Calculated properties

ZnInGaO4 (indium gallium zinc oxide) (R3m, no. 160), Ba_In by DD-RSH-CAM → displacement of the Ba atom from the lattice site (charge +1) 0.45 Å